formula; system; theory; remark; log10 k for the surface reaction of the adsorbed reactant (k in s⁻¹, 100 °C); log10 k for the surface reaction of the adsorbed reactant (k in s⁻¹, 200 °C); log10 k for the surface reaction of the adsorbed reactant (k in s⁻¹, 300 °C); log10 k for the surface reaction of the adsorbed reactant (k in s⁻¹, 400 °C)
α-cristobalite SiO2(101) surface with 4.9 single silanol groups/nm²; "reaction Al-O-H* + GaMe3 → Al-O-GaMe2* + CH4 (next cycle's ligand exchange; following O-H* + AlMe3 → O-AlMe2* + CH4 and then O-AlMe2* + H2O → O-AlMe(OH)* + CH4 and then O-AlMe(OH)* + H2O → O-Al(OH)2* + CH4; the grafted Al is bonded to one O and one OH of the surface), simulation cell of area 1.63 nm²"; transition-state theory on r2SCAN+rVV10; "this method missed its lab check on barriers; the reference surface relaxed to a lower form; the starting fragment isn't quite the equation's"; 8.2; 9.4; 10.1; 10.7